Relaxed structures from a DFT study of Cd on Si's site at the perfect screw dislocation in Si (Fd-3m)

They can include metastable forms and reference structures, such as a clean host or a free molecule. Learned potentials proposed many of the starting structures, and made any amorphous part.

The defect in the dipole's cell (CdSi575), relaxed in r2SCAN:
576
Lattice="20.3435 -18.8596 1.9249 19.8426 18.8596 -1.9245 0 0 15.3992" pbc="T T T"
Si 28.891 9.817 -0.957
Si 13.283 8.963 -0.693
Si 26.659 9.066 -0.74
Si 13.281 6.607 -0.627
Si 15.5 9.776 -0.554
Si 24.408 13.011 -0.576
Si 17.765 5.878 -0.462
Si 24.446 5.919 -0.537
Si 19.983 6.684 -0.453
Si 19.972 9.041 -0.494
Si 22.194 9.845 -0.537
Si 15.495 12.136 -0.523
Si 22.184 12.204 -0.484
Si 17.715 12.936 -0.444
Si 17.795 3.523 -0.323
Si 17.689 15.292 -0.313
Si 19.902 16.105 -0.29
Si 13.573 -0.453 0.046
Si 15.738 0.363 -0.033
Si 39.052 0.388 0.008
Si 19.842 18.457 -0.043
Si 5.591 0.439 0.081
Si 24.648 -3.51 0.393
Si 13.505 -2.811 0.357
Si 28.781 0.537 0.424
Si 5.484 2.783 0.358
Si 34.53 3.482 0.4
Si 26.87 -2.706 0.532
Si 32.315 2.663 0.539
Si 11.319 -3.7 0.642
Si 7.717 3.503 0.608
Si 11.306 -6.019 0.718
Si 7.711 5.877 0.703
Si 29.149 -6.684 0.841
Si 30.016 6.68 0.849
Si 30.022 9.037 0.922
Si 9.054 -6.684 1.043
Si 9.927 9.005 0.971
Si 9.926 6.643 1.05
Si 31.372 -5.944 1.199
Si 27.756 3.688 1.243
Si 27.765 6.007 1.168
Si 12.166 9.738 1.198
Si 25.545 9.851 1.231
Si 31.365 -3.583 1.296
Si 12.208 2.675 1.349
Si 14.413 5.84 1.344
Si 25.543 12.215 1.297
Si 6.759 -2.665 1.379
Si 16.634 6.647 1.438
Si 23.327 6.705 1.397
Si 16.623 9.005 1.389
Si 23.319 9.064 1.369
Si 18.845 9.808 1.432
Si 14.38 12.906 1.4
Si 4.539 -3.486 1.501
Si 33.581 -2.806 1.541
Si 25.573 2.789 1.526
Si 14.43 3.483 1.491
Si 21.106 5.904 1.478
Si 18.832 12.164 1.476
Si 21.051 12.969 1.465
Si 10.288 -0.549 1.603
Si 18.919 2.736 1.635
Si 21.131 3.547 1.609
Si 21.019 15.323 1.608
Si 25.5 0.429 1.838
Si 33.527 -0.459 1.864
Si 16.786 -0.43 1.949
Si 23.336 -0.384 1.917
Si 2.191 0.415 1.908
Si 12.409 0.352 1.883
Si 18.992 0.386 1.896
Si 35.732 0.361 1.936
Si 6.672 -0.341 2.029
Si 19.155 -16.12 2.181
Si 21.367 -15.306 2.202
Si 21.28 -3.541 2.205
Si 16.834 -2.782 2.182
Si 21.348 -12.951 2.333
Si 19.09 -6.699 2.336
Si 21.308 -5.895 2.346
Si 14.621 -3.586 2.288
Si 23.49 -2.726 2.25
Si 35.664 2.707 2.271
Si 4.359 3.571 2.284
Si 16.886 -12.214 2.375
Si 23.567 -12.15 2.407
Si 16.877 -9.856 2.424
Si 23.566 -9.793 2.439
Si 19.099 -9.055 2.38
Si 14.632 -5.94 2.418
Si 14.664 -13.016 2.469
Si 25.791 -6.632 2.511
Si 10.154 -2.772 2.51
Si 12.414 -9.083 2.624
Si 25.786 -8.988 2.577
Si 12.417 -6.736 2.63
Si 28.04 -3.499 2.576
Si 31.155 3.497 2.571
Si 28.029 -5.869 2.7
Si 8.813 2.863 2.655
Si 31.153 5.861 2.7
Si 8.708 0.558 2.931
Si 28.769 0.592 2.891
Si 28.892 9.837 2.9
Si 7.933 -5.865 3.034
Si 11.061 5.841 3.043
Si 32.517 -6.776 3.119
Si 28.904 2.899 3.1
Si 26.656 6.733 3.145
Si 26.659 9.086 3.139
Si 7.944 -3.496 3.154
Si 30.25 -2.781 3.211
Si 11.063 3.476 3.182
Si 13.288 6.62 3.232
Si 13.283 8.978 3.169
Si 24.439 5.934 3.323
Si 15.503 9.778 3.302
Si 22.192 9.838 3.31
Si 15.494 12.136 3.339
Si 24.406 12.998 3.263
Si 24.454 3.578 3.446
Si 17.76 5.87 3.387
Si 19.98 6.677 3.395
Si 19.97 9.034 3.354
Si 22.183 12.196 3.363
Si 17.713 12.939 3.413
Si 34.708 -3.597 3.457
Si 3.387 -2.719 3.484
Si 15.57 2.698 3.474
Si 17.787 3.513 3.524
Si 36.92 -2.788 3.56
Si 22.244 2.769 3.557
Si 17.683 15.295 3.551
Si 19.896 16.106 3.57
Si 26.743 -0.342 3.73
Si 3.234 -0.38 3.824
Si 36.89 -0.435 3.807
Si 15.616 0.357 3.829
Si 22.278 0.418 3.822
Si 39.09 0.384 3.847
Si 19.829 18.455 3.844
Si 13.388 -0.457 3.931
Si 20.094 -0.403 3.853
Si 5.401 0.433 3.9
Si 32.509 0.363 3.874
Si 22.491 -16.095 4.101
Si 18.035 -15.341 4.143
Si 17.951 -3.569 4.122
Si 20.161 -2.755 4.099
Si 30.392 -0.556 4.121
Si 24.633 -3.492 4.237
Si 13.493 -2.801 4.207
Si 5.47 2.791 4.209
Si 18.01 -12.985 4.278
Si 24.687 -12.935 4.334
Si 20.23 -12.179 4.268
Si 20.222 -9.822 4.307
Si 22.444 -9.02 4.349
Si 15.755 -6.723 4.331
Si 22.437 -6.661 4.296
Si 17.973 -5.923 4.254
Si 34.525 3.493 4.254
Si 13.541 -12.234 4.437
Si 15.758 -9.079 4.364
Si 24.66 -5.855 4.391
Si 26.851 -2.672 4.352
Si 32.305 2.688 4.395
Si 26.91 -12.156 4.505
Si 13.54 -9.881 4.501
Si 26.91 -9.802 4.517
Si 11.26 -3.521 4.458
Si 7.657 3.679 4.493
Si 11.266 -5.895 4.554
Si 7.669 5.997 4.567
Si 29.146 -6.694 4.688
Si 30.019 6.667 4.688
Si 29.14 -9.053 4.764
Si 9.929 9.013 4.819
Si 30.02 9.028 4.765
Si 9.05 -6.661 4.902
Si 9.923 6.657 4.893
Si 31.398 -6.031 5.014
Si 27.794 5.923 5.027
Si 31.403 -3.71 5.084
Si 27.791 3.562 5.111
Si 12.16 9.761 5.063
Si 25.53 9.877 5.087
Si 6.768 -2.696 5.199
Si 12.217 2.646 5.227
Si 14.413 5.827 5.197
Si 16.626 8.999 5.241
Si 23.312 9.07 5.223
Si 25.529 12.23 5.155
Si 4.546 -3.504 5.338
Si 14.438 3.466 5.348
Si 21.1 5.908 5.331
Si 16.634 6.64 5.291
Si 23.317 6.713 5.253
Si 18.849 9.805 5.282
Si 18.84 12.162 5.326
Si 14.371 12.916 5.258
Si 21.06 12.97 5.315
Si 33.586 -2.814 5.385
Si 25.575 2.791 5.373
Si 8.689 0.529 5.453
Si 18.914 2.738 5.485
Si 21.126 3.553 5.463
Si 21.033 15.327 5.455
Si 25.642 0.44 5.649
Si 33.657 -0.454 5.712
Si 6.568 -0.373 5.734
Si 18.981 0.387 5.735
Si 16.789 -0.432 5.761
Si 23.434 -0.376 5.752
Si 2.192 0.411 5.813
Si 35.823 0.36 5.781
Si 12.305 0.323 5.877
Si 19.166 -16.125 6.029
Si 21.377 -15.316 6.05
Si 16.83 -2.782 6.025
Si 14.618 -3.59 6.134
Si 21.283 -3.534 6.057
Si 23.496 -2.72 6.104
Si 35.675 2.703 6.11
Si 4.356 3.568 6.141
Si 21.354 -12.96 6.181
Si 16.885 -12.209 6.226
Si 19.099 -9.05 6.232
Si 19.091 -6.695 6.189
Si 21.31 -5.89 6.197
Si 14.664 -13.009 6.326
Si 23.572 -12.159 6.257
Si 16.878 -9.852 6.275
Si 23.564 -9.804 6.287
Si 14.634 -5.944 6.26
Si 12.409 -9.081 6.444
Si 25.791 -9.024 6.419
Si 12.41 -6.724 6.431
Si 25.783 -6.663 6.353
Si 28 -3.514 6.389
Si 8.822 2.751 6.361
Si 31.131 3.494 6.429
Si 28.007 -5.881 6.539
Si 10.163 -2.88 6.504
Si 30.373 -0.598 6.615
Si 31.138 5.863 6.551
Si 28.89 9.827 6.743
Si 10.269 -0.576 6.781
Si 7.916 -5.857 6.894
Si 30.244 -2.902 6.92
Si 11.043 5.841 6.886
Si 32.5 -6.748 6.997
Si 7.914 -3.493 7.033
Si 28.906 2.798 7.024
Si 11.031 3.474 7.004
Si 26.653 6.74 6.961
Si 13.281 8.965 7.013
Si 26.656 9.086 6.97
Si 13.28 6.609 7.075
Si 15.501 9.774 7.149
Si 24.41 13.009 7.128
Si 17.766 5.877 7.241
Si 24.441 5.936 7.167
Si 19.974 9.04 7.209
Si 22.195 9.846 7.166
Si 15.495 12.134 7.185
Si 22.186 12.204 7.218
Si 34.685 -3.586 7.322
Si 3.409 -2.722 7.327
Si 15.587 2.705 7.334
Si 24.459 3.582 7.295
Si 19.985 6.684 7.251
Si 17.715 12.935 7.259
Si 36.9 -2.784 7.421
Si 22.249 2.769 7.405
Si 17.797 3.523 7.38
Si 17.688 15.29 7.393
Si 19.901 16.104 7.413
Si 32.377 0.324 7.577
Si 22.309 0.418 7.649
Si 13.574 -0.451 7.749
Si 3.368 -0.379 7.685
Si 20.097 -0.4 7.695
Si 26.633 -0.397 7.662
Si 36.852 -0.435 7.702
Si 15.74 0.364 7.673
Si 39.046 0.383 7.72
Si 19.839 18.455 7.664
Si 5.593 0.438 7.783
Si 28.738 0.552 7.801
Si 22.487 -16.095 7.964
Si 18.041 -15.339 7.987
Si 17.949 -3.561 7.972
Si 20.162 -2.751 7.95
Si 18.013 -12.985 8.124
Si 20.231 -12.182 8.113
Si 22.431 -6.671 8.144
Si 17.97 -5.917 8.105
Si 24.628 -3.519 8.083
Si 13.506 -2.809 8.058
Si 5.484 2.782 8.059
Si 34.524 3.477 8.088
Si 24.687 -12.937 8.194
Si 20.221 -9.827 8.154
Si 15.755 -9.076 8.214
Si 22.44 -9.027 8.196
Si 15.749 -6.719 8.182
Si 24.652 -5.879 8.236
Si 26.844 -2.725 8.219
Si 32.304 2.655 8.211
Si 13.528 -12.221 8.287
Si 13.526 -9.857 8.348
Si 11.32 -3.697 8.343
Si 7.717 3.504 8.308
Si 26.903 -12.139 8.403
Si 26.904 -9.791 8.394
Si 11.307 -6.015 8.417
Si 7.71 5.879 8.403
Si 29.138 -6.691 8.529
Si 30.022 6.69 8.54
Si 29.141 -9.051 8.613
Si 30.024 9.045 8.618
Si 9.054 -6.676 8.743
Si 9.926 6.647 8.749
Si 9.924 9.011 8.669
Si 31.355 -5.924 8.865
Si 27.775 3.692 8.929
Si 27.777 6.013 8.866
Si 12.157 9.764 8.893
Si 25.547 9.853 8.944
Si 31.322 -3.56 8.964
Si 12.207 2.677 9.049
Si 14.411 5.843 9.046
Si 25.544 12.217 9.004
Si 6.76 -2.664 9.079
Si 16.633 6.647 9.139
Si 23.328 6.71 9.105
Si 16.623 9.004 9.091
Si 23.319 9.067 9.074
Si 18.845 9.808 9.133
Si 14.367 12.92 9.095
Si 4.541 -3.487 9.203
Si 33.542 -2.794 9.249
Si 25.589 2.809 9.221
Si 14.428 3.486 9.192
Si 21.109 5.905 9.183
Si 18.833 12.163 9.177
Si 21.052 12.968 9.167
Si 10.287 -0.548 9.303
Si 18.923 2.737 9.339
Si 21.135 3.548 9.316
Si 21.021 15.322 9.308
Si 25.567 0.456 9.537
Si 23.386 -0.379 9.631
Si 33.414 -0.443 9.551
Si 2.189 0.413 9.611
Si 12.407 0.354 9.583
Si 18.997 0.387 9.608
Si 35.662 0.359 9.631
Si 16.789 -0.43 9.656
Si 6.674 -0.341 9.729
Si 19.153 -16.125 9.883
Si 21.364 -15.313 9.903
Si 21.29 -3.535 9.908
Si 16.837 -2.782 9.885
Si 21.341 -12.96 10.032
Si 19.093 -6.697 10.036
Si 21.313 -5.892 10.047
Si 14.623 -3.584 9.988
Si 23.506 -2.725 9.956
Si 35.648 2.709 9.967
Si 4.358 3.57 9.986
Si 16.883 -12.215 10.071
Si 23.558 -12.164 10.107
Si 16.877 -9.857 10.122
Si 23.552 -9.811 10.138
Si 19.1 -9.054 10.079
Si 14.635 -5.938 10.118
Si 14.659 -13.018 10.163
Si 25.761 -6.673 10.207
Si 27.981 -3.592 10.24
Si 10.154 -2.771 10.211
Si 28.83 0.568 10.228
Si 31.168 3.511 10.248
Si 12.417 -9.08 10.32
Si 25.768 -9.017 10.276
Si 12.419 -6.733 10.329
Si 27.987 -5.931 10.39
Si 8.813 2.865 10.355
Si 31.156 5.87 10.39
Si 8.71 0.56 10.632
Si 28.895 9.832 10.602
Si 7.934 -5.864 10.737
Si 11.059 5.846 10.742
Si 32.496 -6.742 10.807
Si 30.135 -2.839 10.83
Si 28.937 2.829 10.76
Si 26.667 9.07 10.845
Si 7.945 -3.495 10.855
Si 11.062 3.48 10.882
Si 13.284 6.633 10.929
Si 26.673 6.709 10.856
Si 13.276 8.995 10.864
Si 24.447 5.931 11.025
Si 15.5 9.784 10.998
Si 22.191 9.839 11.013
Si 15.488 12.142 11.03
Si 24.406 13 10.967
Si 24.471 3.575 11.15
Si 17.759 5.87 11.087
Si 19.979 6.678 11.096
Si 19.969 9.035 11.055
Si 22.184 12.196 11.064
Si 17.709 12.943 11.108
Si 34.69 -3.581 11.153
Si 3.389 -2.719 11.185
Si 15.569 2.698 11.173
Si 17.785 3.514 11.224
Si 17.682 15.3 11.243
Si 36.907 -2.782 11.257
Si 22.26 2.767 11.26
Si 19.895 16.108 11.266
Si 26.874 -0.367 11.41
Si 3.237 -0.379 11.524
Si 36.85 -0.429 11.497
Si 15.611 0.356 11.529
Si 22.318 0.417 11.532
Si 39.063 0.385 11.541
Si 19.823 18.459 11.532
Si 13.385 -0.458 11.63
Si 20.121 -0.401 11.557
Si 5.404 0.434 11.6
Si 32.477 0.498 11.586
Si 22.49 -16.097 11.802
Si 18.025 -15.344 11.839
Si 17.958 -3.566 11.824
Si 20.171 -2.753 11.802
Si 24.658 -3.49 11.94
Si 13.492 -2.802 11.907
Si 5.472 2.792 11.91
Si 34.543 3.539 11.948
Si 18.006 -12.985 11.976
Si 24.686 -12.937 12.035
Si 20.226 -12.18 11.966
Si 20.221 -9.822 12.007
Si 22.444 -9.02 12.049
Si 15.759 -6.72 12.03
Si 22.442 -6.659 11.998
Si 17.978 -5.92 11.955
Si 13.546 -12.228 12.134
Si 15.761 -9.076 12.063
Si 24.667 -5.857 12.092
Si 26.895 -2.695 12.051
Cd 30.167 -0.524 12.098
Si 32.321 2.771 12.107
Si 26.91 -12.158 12.207
Si 13.542 -9.877 12.198
Si 26.908 -9.804 12.219
Si 11.259 -3.523 12.158
Si 7.658 3.681 12.195
Si 11.267 -5.897 12.254
Si 7.67 5.999 12.269
Si 29.14 -6.695 12.387
Si 30.026 6.652 12.39
Si 29.139 -9.051 12.465
Si 9.929 9.019 12.521
Si 30.021 9.016 12.465
Si 9.051 -6.664 12.603
Si 9.923 6.662 12.595
Si 31.385 -5.997 12.713
Si 27.82 5.856 12.724
Si 31.362 -3.662 12.759
Si 27.838 3.468 12.825
Si 12.157 9.775 12.763
Si 25.533 9.871 12.786
Si 6.769 -2.696 12.899
Si 12.216 2.647 12.926
Si 14.41 5.83 12.892
Si 16.624 9.002 12.937
Si 23.314 9.066 12.923
Si 25.53 12.226 12.854
Si 14.37 12.925 12.949
Si 4.546 -3.503 13.04
Si 14.436 3.468 13.044
Si 21.101 5.907 13.029
Si 16.632 6.642 12.988
Si 23.32 6.708 12.953
Si 18.846 9.807 12.979
Si 18.837 12.165 13.021
Si 21.058 12.973 13.013
Si 33.555 -2.787 13.067
Si 25.598 2.773 13.071
Si 8.689 0.529 13.153
Si 18.915 2.737 13.181
Si 21.127 3.552 13.159
Si 21.032 15.329 13.152
Si 25.746 0.43 13.344
Si 6.57 -0.373 13.433
Si 33.594 -0.425 13.404
Si 18.98 0.385 13.426
Si 16.788 -0.434 13.454
Si 23.502 -0.379 13.452
Si 2.189 0.414 13.506
Si 35.786 0.366 13.473
Si 12.303 0.323 13.575
Si 19.157 -16.124 13.727
Si 21.371 -15.316 13.748
Si 16.829 -2.783 13.723
Si 14.617 -3.592 13.832
Si 21.299 -3.528 13.759
Si 23.519 -2.72 13.808
Si 35.664 2.709 13.809
Si 4.355 3.571 13.84
Si 21.351 -12.96 13.88
Si 16.897 -12.19 13.926
Si 19.107 -9.041 13.932
Si 19.099 -6.687 13.89
Si 21.319 -5.884 13.899
Si 14.678 -12.976 14.028
Si 23.571 -12.158 13.957
Si 16.887 -9.837 13.975
Si 23.565 -9.802 13.988
Si 14.633 -5.946 13.959
Si 12.409 -9.086 14.144
Si 25.793 -9.022 14.121
Si 12.409 -6.729 14.131
Si 25.79 -6.66 14.057
Si 28.023 -3.516 14.107
Si 8.823 2.751 14.061
Si 28.017 -5.881 14.248
Si 10.163 -2.882 14.204
Si 31.132 3.493 14.157
Si 31.141 5.86 14.264
Si 10.268 -0.577 14.481
Si 7.916 -5.86 14.594
Si 11.044 5.841 14.585
Si 26.662 6.713 14.647
Si 32.496 -6.728 14.695
Si 7.914 -3.496 14.733
Si 30.264 -2.915 14.676
Si 30.403 -0.606 14.674
Si 11.032 3.474 14.704
Si 28.931 2.729 14.793
Si 34.685 -3.575 14.992
Si 3.408 -2.72 15.025
Si 15.585 2.704 15.03
Si 24.463 3.562 14.99
Si 36.902 -2.778 15.111
Si 22.248 2.763 15.097
Si 22.308 0.41 15.324
Si 3.365 -0.377 15.38
Si 20.096 -0.403 15.377
Si 26.686 -0.382 15.416
Si 36.859 -0.428 15.382
Si 32.438 0.332 15.359
Si 20.16 -2.752 15.645
Si 22.485 -16.093 15.661
Si 18.035 -15.336 15.686
Si 17.947 -3.562 15.669
Si 18.013 -12.981 15.824
Si 20.232 -12.179 15.813
Si 22.439 -6.665 15.846
Si 17.969 -5.917 15.804
Si 24.689 -12.934 15.894
Si 20.224 -9.823 15.855
Si 15.755 -9.075 15.915
Si 22.445 -9.022 15.897
Si 15.748 -6.719 15.882
Si 24.662 -5.868 15.939
Si 13.53 -12.219 15.994
Si 26.904 -12.136 16.104
Si 13.526 -9.856 16.051
Si 26.909 -9.786 16.096
Si 29.145 -9.046 16.319
